rhombohedral Ba3Pt8In [R3m, rhombohedral] by r2SCAN → Ba 5d contribution to N(E_F) in states per eV per Ba atom 0.10, Pt 5d contribution to N(E_F) in states per eV per Pt atom 0.31, In 5s contribution to N(E_F) in states per eV per In atom 0.009, In 5p contribution to N(E_F) in states per eV per In atom 0.16
La2CuAu3Zn4 [P-4m2] by r2SCAN → La 5d contribution to N(E_F) in states per eV per La atom 1.54, La 4f contribution to N(E_F) in states per eV per La atom 0.17, Cu 3d contribution to N(E_F) in states per eV per Cu atom 0.10, Au 5d contribution to N(E_F) in states per eV per Au atom 0.074, Zn 3d contribution to N(E_F) in states per eV per Zn atom 0.010
Mn3NiPt4 [I4/mmm] by r2SCAN → Mn 3d contribution to N(E_F) in states per eV per Mn atom 0.21, Ni 3d contribution to N(E_F) in states per eV per Ni atom 0.66, Pt 5d contribution to N(E_F) in states per eV per Pt atom 0.29
cubic TiNbCrIr [F-43m, cubic] by r2SCAN → Ti 3d contribution to N(E_F) in states per eV per Ti atom 0.19, Nb 4d contribution to N(E_F) in states per eV per Nb atom 0.19, Cr 3d contribution to N(E_F) in states per eV per Cr atom 0.35, Ir 5d contribution to N(E_F) in states per eV per Ir atom 0.079
orthorhombic Nb14WPd [Cmmm, orthorhombic] by r2SCAN → Nb 4d contribution to N(E_F) in states per eV per Nb atom 0.87, W 5d contribution to N(E_F) in states per eV per W atom 0.48, Pd 4d contribution to N(E_F) in states per eV per Pd atom 0.25
tetragonal Mg3AgIn2 [P4/mmm, tetragonal] by r2SCAN → Ag 4d contribution to N(E_F) in states per eV per Ag atom 0.031, In 5s contribution to N(E_F) in states per eV per In atom 0.13, In 5p contribution to N(E_F) in states per eV per In atom 0.44
rhombohedral Mg2HfCo9 [R-3m, rhombohedral] by r2SCAN → Hf 5d contribution to N(E_F) in states per eV per Hf atom 0.84, Co 3d contribution to N(E_F) in states per eV per Co atom 0.92
monoclinic ScMgAu6 [C2/m, monoclinic] by r2SCAN → Sc 3d contribution to N(E_F) in states per eV per Sc atom 0.89, Au 5d contribution to N(E_F) in states per eV per Au atom 0.082
monoclinic TaNb2Se4 [C2/m, monoclinic] by r2SCAN → Ta 5d contribution to N(E_F) in states per eV per Ta atom 1.16, Nb 4d contribution to N(E_F) in states per eV per Nb atom 0.31, Se 4p contribution to N(E_F) in states per eV per Se atom 0.082
tetragonal ordered SrCu2Sb1.5As0.5 [P-4m2, tetragonal] by r2SCAN → Sr 4d contribution to N(E_F) in states per eV per Sr atom 0.18, Cu 3d contribution to N(E_F) in states per eV per Cu atom 0.15, Sb 5s contribution to N(E_F) in states per eV per Sb atom 0.023, Sb 5p contribution to N(E_F) in states per eV per Sb atom 0.47, As 4s contribution to N(E_F) in states per eV per As atom 0.046, As 4p contribution to N(E_F) in states per eV per As atom 0.43
tetragonal NiPtO4 [I41md, tetragonal] by r2SCAN+U → Ni 3d contribution to N(E_F) in states per eV per Ni atom 0.31, Pt 5d contribution to N(E_F) in states per eV per Pt atom 0.40, O 2p contribution to N(E_F) in states per eV per O atom 0.36
tetragonal MgZr2Cu2 [P4/mbm, tetragonal] by r2SCAN → Zr 4d contribution to N(E_F) in states per eV per Zr atom 1.24, Cu 3d contribution to N(E_F) in states per eV per Cu atom 0.15
Y5In2O2 [Imma] by r2SCAN → Y 4d contribution to N(E_F) in states per eV per Y atom 0.68, In 5s contribution to N(E_F) in states per eV per In atom 0.012, In 5p contribution to N(E_F) in states per eV per In atom 0.15, O 2p contribution to N(E_F) in states per eV per O atom 0.024
monoclinic Ni2RhIr2 [C2/m, monoclinic] by r2SCAN → Ni 3d contribution to N(E_F) in states per eV per Ni atom 1.19, Rh 4d contribution to N(E_F) in states per eV per Rh atom 0.98, Ir 5d contribution to N(E_F) in states per eV per Ir atom 0.88
TaMo7 [Cmmm] by r2SCAN → Ta 5d contribution to N(E_F) in states per eV per Ta atom 0.28, Mo 4d contribution to N(E_F) in states per eV per Mo atom 0.43
trigonal BiFeSbO6 [P312, trigonal] by r2SCAN+U → Bi 6s contribution to N(E_F) in states per eV per Bi atom 0.24, Bi 6p contribution to N(E_F) in states per eV per Bi atom 0.010, Fe 3d contribution to N(E_F) in states per eV per Fe atom 0.081, Sb 5s contribution to N(E_F) in states per eV per Sb atom 0.005, Sb 5p contribution to N(E_F) in states per eV per Sb atom 0.012, O 2p contribution to N(E_F) in states per eV per O atom 0.14